Computed values

## Mn2PI [No. 8]
r2SCAN results
remark: doubtful: it includes the strain energy of another functional's geometry
ΔEf: -0.57 eV/atom

## SnSi2O6 [C222]
PBEsol results
electron band mass: 0.62 m₀

## In2Ga3As5 [C2]
SevenNet-l3i5 (machine-learned potential) results
Debye temperature from elastic constants: 254.4 K

## Mo2Se3Te [P3m1], -2% biaxial strain in the (0001) plane
MACE-MPA-0+D3(BJ) (machine-learned potential) results
energy relative to the unstrained structure: 9.000 meV/atom
average in-plane stress (tensile positive): -3.546 GPa

## Zn6SeTe5 [No. 156]
optB88-vdW results
electron band mass: 0.11 m₀

## antiperovskite Ti3AlN, at 1.5 GPa
PET-MAD-S 1.6 (machine-learned potential) results
mean atomic volume: 13.8 Å3/atom

## WTiO4 [Cmmm]
revPBE results
density of states N(E) averaged over approximately EF ± 0.2 eV: 0.646 states/eV per atom

## Ag2PdAl [No. 156], at 2.5 GPa
LDA (VWN) results
computed bandgap energy: 0.00 eV

## CaPb3 [Pm-3m], on the lattice of LaPb3
LDA results
aggregate compressional wave velocity VP: 2.599 km/s
transverse acoustic velocity vT in polycrystalline form: 1.370 km/s
Debye temperature from elastic constants: 150.0 K

## MnFeTe2 [No. 164]
PBEsol results
ΔEf: -0.04 eV/atom

## LiAlSe2 [No. 166]
LDA results
minimum optical phonon frequency ω_min at the Γ point (imaginary modes negative): 111.2 1/cm

## HgPb2Sn [No. 8], at 6 GPa
PET-OMat-S (machine-learned potential) results
remark: doubtful
mean atomic volume: 26.3 Å3/atom

## B6AsSb5 [No. 156]
HSE06@PBE results
computed bandgap energy: 1.22 eV

## MgZnSi2O6 [No. 146], +0.5% biaxial strain in the (10-10) plane
rigid-ion Morse (force field) results
mean atomic volume: 9.2 Å3/atom

## YPt2Pb2 [I4/mmm]
PBE results
mean atomic volume: 25.1 Å3/atom

## Cs2AuBiBr6 [No. 123], at 3 GPa
PBEsol results
cell parameter a: 5.455 Å
c-axis length: 10.97 Å
mass per unit volume: 5.854 g cm⁻³
mean nearest-neighbour (NN) spacing: 2.902 Å
minimum distance from Au to its nearest neighbors: 2.702 Å
longest Au–X distance (X = first-shell neighbor): 2.727 Å

## Sb2S3, two-dimensional structure
LDA results
E_vac − E_VBM: 5.92 eV

## CrHfCN [P4/mmm]
PBE results
density of states N(E) averaged over approximately EF ± 0.2 eV: 0.421 states/eV per atom
mean magnitude of the group velocity on the Fermi surface: 4.144 10⁵ m/s
spin polarization around the Fermi energy: 46.12 %
highest spin moment of any atom: 2.364 Bohr magnetons

## Ba2CuS3 [P-6]
PBEsol results
magnetic moment: 0.16 μ_B/atom

## HfTiI8 [No. 3], +1% uniaxial strain along [010]
PBE+D3(BJ) results
energy relative to the unstrained structure: 0.153 meV/atom
uniaxial stress (tension positive): 0.166 GPa

## Au4Ag5Sn3 [P3m1]
PET-OMat-S (machine-learned potential) results
mean atomic volume: 19.8 Å3/atom

## Cd2HgZnSe4 [No. 8], -1% biaxial strain in the (001) plane
PBEsol results
computed bandgap energy: 0.00 eV

## Pb2ZrHfO6 [No. 25]
r2SCAN results
ΔEf: -2.80 eV/atom

## V3FeSi4 [No. 146]
PBEsol results
mean atomic volume: 12.4 Å3/atom

## InAlO3 [No. 161]
HSE06@PBE results
computed smallest direct gap: 4.084 eV

## TlAsS2 [No. 166]
PET-OMat-S (machine-learned potential) results
remark: without LO-TO splitting
maximum zone-center phonon frequency (no LO-TO splitting): 251 1/cm

## Ti2Nb3CrN6 [No. 156], +1% uniaxial strain along [11-20]
WC results
magnetic moment: 0.18 μ_B/atom

## SnGe [No. 69]
PBEsol results
density of states N(E) averaged over approximately EF ± 0.2 eV: 0.377 states/eV per atom
mean magnitude of the group velocity on the Fermi surface: 9.182 10⁵ m/s

## 1T-HfSe2, +1.5% biaxial strain in the (0001) plane
PET-OMat-S+D3(BJ) (machine-learned potential) results
minimum optical phonon frequency ω_min at the Γ point (imaginary modes negative): 87.12 1/cm

## TiTaRuAl [No. 99]
PBE results
ΔEf: -0.32 eV/atom

## In5P2As3 [No. 160], -1.5% biaxial strain in the (11-20) plane
GFN1-xTB (tight binding) results
mean atomic volume: 27.0 Å3/atom

## NiFe [No. 99], -1% biaxial strain in the (001) plane
PBE results
computed bandgap energy: 0.00 eV